Simulation summary

Within LDA, Ge substituting for P in B3N2P (space group P3m1) (1 in 4) is found to have a density of electronic states g(E) within roughly 0.4 eV on either side of the Fermi level of 0.071 states/eV per atom.
Within r²SCAN+D3(BJ), Al substituting for Si in rock-salt SiC (space group Fm-3m) (12.5% Al) is found to have a density of electronic states g(E) within roughly 0.4 eV on either side of the Fermi level of 0.172 states/eV per atom.